## Co-Ga-Al compound CoGaAl2 (Cmcm, no. 63)
TM results
DOS within ~0.2 eV of E_F: 0.387 states/eV per atom

## Hf-Nb-Pt compound HfNb3Pt8 (Immm, no. 71)
AM05 results
DOS within ~0.4 eV of E_F: 0.420 states/eV per atom

## Al4As3CdSbSe (Pm, no. 6), +1.5% isotropic strain within the (100) plane
PET-OMat-S (machine-learned potential) results
volume: 26 Å³/atom

## yttrium copper sulfide YCuS2 (Pnma, no. 62)
PBEsol results
E_form: -1.4 eV/atom

## Ca3NSb2Sc (Immm, no. 71), uniaxially strained by +0.5% along [010]
r2SCAN results
E_strained − E_unstrained: 0.218 meV/atom
σ (uniaxial, tension positive): 0.628 GPa

## titanium molybdenum germanide Ti3MoGe2 (P-3m1, no. 164)
HSE06 results
DOS within ~0.2 eV of E_F: 0.432 states/eV per atom

## anti-Ruddlesden–Popper As2Ca4O (I4/mmm, no. 139)
PBEsol results
volume: 22 Å³/atom

## CI4 (I-42m)
PET-OMAD-S+D3(BJ) (machine-learned potential) results
remark: doubtful: it relaxed to a cell whose proportions differ from the given one's by over 8%
volume: 31 Å³/atom